Simulation summary

When Mo2NTa in C2/m, No. 12 is calculated with r2SCAN, the average Mo-site bond length (2 nearest neighbors) is 2.133 angstrom.